Rb2CuAuI2Br4 in Fmmm / r²SCAN (remark: doubtful: the cell and its end members may not have kept one structure) / mixing energy relative to Rb2CuAuI6 and Rb2CuAuBr6 in the I4/mmm structure: -3.098 meV/atom
Rb2CuAuIBr5 in Fmm2 / PBE0 (remark: doubtful: it includes the strain energy of another functional's geometry) / mixing energy relative to Rb2CuAuI6 and Rb2CuAuBr6 in the I4/mmm structure: -0.699 meV/atom